[r²SCAN] LaYCo (Immm): lowest optical phonon at the zone centre (negative if imaginary) = 54.85 cm⁻¹
[GGA-PBEsol] ordered CsK₀.₅Rb₀.₅AuP (Pm), at a pressure of 8 GPa: volume = 25.1 Å³/atom
[rMS-RPBEl] SrAuCuGe₂ (I4̄m2): formation energy = -0.46 eV/atom
[LDA] LiO (P6̄2m), ε_[11̄00] = +3%, uniaxial: energy relative to the unstrained cell = 3.341 meV/atom, uniaxial stress, positive in tension = 4.722 GPa
[HSE06] MgLaZn₂Ga (I4̄m2): computed band gap = 0.00 eV
[r²SCAN] Nb₂Pt₃ (I4/mmm), constrained to the Hf₂Pt₃ lattice: computed band gap = 0.00 eV
[HSE06] SnGe6C (P3m1), +2.25% uniaxial strain along [0001], other dimensions held: density of states within about 0.2 eV of the Fermi level = 0.134 states/eV per atom
[GGA-PBEsol] KRbHgTe (F4̄3m): volume = 36.2 Å³/atom